Simulation summary

Q: What does r²SCAN + SOC give for monoclinic Rb2NaBAs2 in #12?
A: The spin-splitting energy ΔE (VB) is 0.00 meV, the coefficient α of the SOC-induced valence-band spin splitting is 0.00 eV Å, the conduction-electron spin splitting is 0.00 meV and the conduction band spin splitting parameter αc is 0.00 eV Å.

Task: estimate the r²SCAN + SOC result for orthorhombic RbTlMoS4 in #63.
Answer: spin-splitting energy ΔE (VB) 0.00 meV, coefficient α of the SOC-induced valence-band spin splitting 0.00 eV Å, conduction-electron spin splitting 0.00 meV and conduction band spin splitting parameter αc 0.00 eV Å

Q: What does r²SCAN + SOC give for rhombohedral Li4BiSc3S8 in #166?
A: The spin-splitting energy ΔE (VB) is 0.00 meV, the coefficient α of the SOC-induced valence-band spin splitting is 0.00 eV Å, the conduction-electron spin splitting is 0.00 meV and the conduction band spin splitting parameter αc is 0.00 eV Å.

Task: estimate the r²SCAN + SOC result for monoclinic TlSc(CO3)2 in #15.
Answer: spin-splitting energy ΔE (VB) 0.00 meV, coefficient α of the SOC-induced valence-band spin splitting 0.00 eV Å, conduction-electron spin splitting 0.00 meV and conduction band spin splitting parameter αc 0.00 eV Å

Q: What does r²SCAN + SOC give for BaAg2SiTe2Se2 in C2?
A: The spin-splitting energy ΔE (VB) is 1 meV, the coefficient α of the SOC-induced valence-band spin splitting is 0.15 eV Å, the conduction-electron spin splitting is 6 meV and the conduction band spin splitting parameter αc is 0.25 eV Å.

Q: What does r²SCAN + SOC give for NaPdPS4 in I4/mcm?
A: The spin-splitting energy ΔE (VB) is 0.00 meV, the coefficient α of the SOC-induced valence-band spin splitting is 0.00 eV Å, the conduction-electron spin splitting is 0.00 meV and the conduction band spin splitting parameter αc is 0.00 eV Å.

Q: What does r²SCAN + SOC give for monoclinic LaYPdSe3 in #11?
A: The spin-splitting energy ΔE (VB) is 0.00 meV, the coefficient α of the SOC-induced valence-band spin splitting is 0.00 eV Å, the conduction-electron spin splitting is 0.00 meV and the conduction band spin splitting parameter αc is 0.00 eV Å.

Task: estimate the r²SCAN + SOC result for tetragonal C10H6CdN12 in #141.
Answer: spin-splitting energy ΔE (VB) 0.00 meV, coefficient α of the SOC-induced valence-band spin splitting 0.00 eV Å, conduction-electron spin splitting 0.00 meV and conduction band spin splitting parameter αc 0.00 eV Å

Task: estimate the r²SCAN + SOC result for hexagonal perovskite Ba5Nb4O15.
Answer: spin-splitting energy ΔE (VB) 0.00 meV, coefficient α of the SOC-induced valence-band spin splitting 0.00 eV Å, conduction-electron spin splitting 0.00 meV and conduction band spin splitting parameter αc 0.00 eV Å

Task: estimate the r²SCAN + SOC result for monoclinic Sr4GeI4 in #12.
Answer: spin-splitting energy ΔE (VB) 0.00 meV, coefficient α of the SOC-induced valence-band spin splitting 0.00 eV Å, conduction-electron spin splitting 0.00 meV and conduction band spin splitting parameter αc 0.00 eV Å

Q: What does r²SCAN + SOC give for rhombohedral Mg3In2Se6 in #146?
A: The spin-splitting energy ΔE (VB) is 0.00 meV, the coefficient α of the SOC-induced valence-band spin splitting is 0.05 eV Å and the conduction-electron spin splitting is 0.00 meV.

Q: What does r²SCAN + SOC give for Fr2YInCl6 in Fm-3m?
A: The spin-splitting energy ΔE (VB) is 0.00 meV, the coefficient α of the SOC-induced valence-band spin splitting is 0.00 eV Å, the conduction-electron spin splitting is 0.00 meV and the conduction band spin splitting parameter αc is 0.00 eV Å.